Calculations on S (R-3m) (at 1.5 GPa) with rev-vdW-DF2 yield a R(589 nm) of 53.76 %, a n(589 nm) of 1.725, an optical constant k at λ = 589 nm of 2.738, a n(193 nm) of 2.396 and an optical constant k at λ = 193 nm of 1.158. Experimentally, S (orthorhombic sulphur, Fddd) at ambient pressure has a refractive index of 2.077 (single crystal, at 589 nm, mean of the principal indices).

Calculations on C2CrN2Nb3 (P3m1, No. 156) (cell parameters taken from Nb3MoC2N2) with GGA-PBEsol yield a R(589 nm) of 49.06 %, a n(589 nm) of 3.668, an optical constant k at λ = 589 nm of 2.648, a n(193 nm) of 1.932 and an optical constant k at λ = 193 nm of 2.283.

Calculations on CoFeSc4 (P4/mmm, No. 123) with BEEF-vdW yield a R(589 nm) of 51.12 %, a n(589 nm) of 3.133, an optical constant k at λ = 589 nm of 2.925, a n(193 nm) of 0.814 and an optical constant k at λ = 193 nm of 1.745.

Calculations on P2S3 (Pnma, No. 62) with MGGAC (remark: doubtful) yield a R(589 nm) of 37.87 %, a n(589 nm) of 4.149 and an optical constant k at λ = 589 nm of 0.445.

Calculations on AlC2HgNb4 (P-6m2, No. 187) with MN15-L yield a R(589 nm) of 45.79 %, a n(589 nm) of 3.424, an optical constant k at λ = 589 nm of 2.386, a n(193 nm) of 1.986 and an optical constant k at λ = 193 nm of 2.301.

Calculations on Cu3Pt (Pmm2, No. 25) with WC yield a R(589 nm) of 63.04 %, a n(589 nm) of 2.463, an optical constant k at λ = 589 nm of 3.829, a n(193 nm) of 1.380 and an optical constant k at λ = 193 nm of 1.644.

Calculations on B2 NiTi (Pm-3m) with TPSS yield a R(589 nm) of 36.60 %, a n(589 nm) of 3.360, an optical constant k at λ = 589 nm of 1.480, a n(193 nm) of 1.084 and an optical constant k at λ = 193 nm of 1.864.

With LAK, we obtain for Mo5V3 (Cmmm, No. 65) a R(589 nm) of 59.21 %, a n(589 nm) of 3.611, an optical constant k at λ = 589 nm of 3.762, a n(193 nm) of 0.816 and an optical constant k at λ = 193 nm of 3.114.

With rev-vdW-DF2, we obtain for Si2Te3 (P-31m) a R(589 nm) of 46.05 %, a n(589 nm) of 4.487, an optical constant k at λ = 589 nm of 1.778, a n(193 nm) of 0.937 and an optical constant k at λ = 193 nm of 2.253.

With GGA-PBEsol, we obtain for NbPt (Pm-3m) a R(589 nm) of 69.56 %, an optical constant k at λ = 589 nm of 3.309 and a n(193 nm) of 1.610.

Calculations on HfO10V2W (P4, No. 75) with mTASK yield a R(589 nm) of 15.90 %, a n(589 nm) of 2.326, an optical constant k at λ = 589 nm of 0.015, a n(193 nm) of 1.613 and an optical constant k at λ = 193 nm of 1.232.

With MS-PBEl, we obtain for Nb2Ni5Pd5 (Pmmm) a R(589 nm) of 62.77 %, a n(589 nm) of 4.256, an optical constant k at λ = 589 nm of 4.255, a n(193 nm) of 1.034 and an optical constant k at λ = 193 nm of 2.060.

Calculations on Mo2RuCo5 (Amm2) with GGA-PBEsol yield a R(589 nm) of 66.34 %, a n(589 nm) of 4.593, an optical constant k at λ = 589 nm of 4.827, a n(193 nm) of 0.951 and an optical constant k at λ = 193 nm of 2.205.

Calculations on Pb3ZnSe4 (P-43m) with GGA-PBEsol yield a R(589 nm) of 33.61 %, a n(589 nm) of 3.238, an optical constant k at λ = 589 nm of 1.244, a n(193 nm) of 1.128 and an optical constant k at λ = 193 nm of 1.858.

Calculations on NiP3Sn2 (Cm, No. 8) with GGA-PBEsol yield a R(589 nm) of 45.68 %, a n(589 nm) of 3.586, an optical constant k at λ = 589 nm of 2.318, a n(193 nm) of 1.143 and an optical constant k at λ = 193 nm of 2.299.

With r²SCAN, we obtain for OTi2Zr2 (P4/mmm, No. 123) (biaxial ε∥ = +0.8%, (110) plane) a R(589 nm) of 59.38 %, a n(589 nm) of 3.213, an optical constant k at λ = 589 nm of 3.727, a n(193 nm) of 1.025 and an optical constant k at λ = 193 nm of 1.821.

Calculations on SSe7Sn3Ti (Pm, No. 6) (biaxial ε∥ = -2.4%, (001) plane) with LDA yield a R(589 nm) of 33.95 %, a n(589 nm) of 3.421, an optical constant k at λ = 589 nm of 1.083, a n(193 nm) of 1.317 and an optical constant k at λ = 193 nm of 2.505.

With LAK, we obtain for ordered CdSnS0.5Te1.5 (P4mm, No. 99) a R(589 nm) of 43.43 %, a n(193 nm) of 1.211 and an optical constant k at λ = 193 nm of 1.852.

With AM05, we obtain for Al4Hf2Zr (I4/mmm, No. 139) a R(589 nm) of 50.61 %, a n(589 nm) of 3.391, an optical constant k at λ = 589 nm of 2.860, a n(193 nm) of 1.449 and an optical constant k at λ = 193 nm of 2.648.

With SCAN+rVV10, we obtain for AuIn2Mg2PdZr2 (P-4m2, No. 115) a R(589 nm) of 43.88 %, a n(589 nm) of 2.699, an optical constant k at λ = 589 nm of 2.357, a n(193 nm) of 1.595 and an optical constant k at λ = 193 nm of 2.329.

With r²SCAN, we obtain for B4TaW2 (Immm, No. 71) (shear strain of +3.38% between the [100] and [010] directions) (remark: doubtful: the differences between the cells may be largely numerical noise or rounding) a R(589 nm) of 68.05 %, a n(589 nm) of 2.779 and a n(193 nm) of 2.198.

With GGA-PBEsol, we obtain for CaCu2MgP2 (P-3m1, No. 164) a R(589 nm) of 47.45 %, a n(589 nm) of 4.433, an optical constant k at λ = 589 nm of 2.056, a n(193 nm) of 1.564 and an optical constant k at λ = 193 nm of 1.899.

With GGA-PBEsol, we obtain for Ag6Ba2In (P-3m1, No. 164) a R(589 nm) of 67.39 %, a n(589 nm) of 1.607, an optical constant k at λ = 589 nm of 3.594, a n(193 nm) of 0.890 and an optical constant k at λ = 193 nm of 1.449.

With TM, we obtain for AuNiSb4 (P4/mmm, No. 123) a R(589 nm) of 71.30 %, a n(589 nm) of 2.120, an optical constant k at λ = 589 nm of 4.451, a n(193 nm) of 0.857 and an optical constant k at λ = 193 nm of 2.228.